At the r²SCANh level, Ag4 Ir3 O32 S8 Zr1 [P1̄, #2] shows a density of 4.86 g/cm³ and an energy above competing phases of 43 meV/atom.
According to r²SCAN+rVV10, Bi2 In1 K2 [C2/m, #12] has a density of 5.59 g/cm³, an energy above competing phases of 27 meV/atom, a cohesive energy of 2.34 eV/atom and a states at Fermi level of 0.29 per eV per atom.